Compound	Symmetry	Functional	Remark	Energy of mixing ΔE_mix (reference states: NiCo₂Pd and NiCo₂Pt, both in space group P3m1) [meV atom⁻¹]
Co8 Ni4 Pd3 Pt1	P3m1	HSE06	doubtful	-46.7